Simulation summary

MgCd4Se2Te3 [Cm] / r²SCAN / calculated minimum vertical band gap: 1.248 eV